Calculated properties

* SiH2I2 on clean Cu(111), molecular adsorption, coverage 1.14 nm⁻²: rev-vdW-DF2 (remark: partly dissociated, with a bond stretched by over 18%; at best metastable, as a reacted form is lower in r2SCAN+rVV10) shortest Si(adsorbate)-Cu(surface) bond length 2.39 angstrom